- monoclinic YScInN3 [P2/m], neutral yttrium vacancy defect, 24-atom cell, from the pure elements: SevenNet-0 (machine-learned potential) E_f 6.82 eV
- monoclinic Ti2ZrMoS8 [C2/m]: r2SCAN+rVV10 E_f -1.42 eV atom⁻¹
- Pb4SnSTe4 [Cm], (010) surface, 9.1 Å film: PBEsol γ_surf 0.31 J/m2
- tetragonal Zr2InAl [P4/mmm]: PET-OMAD-S (machine-learned potential) single-crystal elastic constant C44 81.54 GPa, isotropic Poisson ratio (VRH) 0.273, vL (polycrystal) 5.130 km/s, vt (polycrystal) 2.868 km/s, elastic-constant Debye temperature TD 350.3 K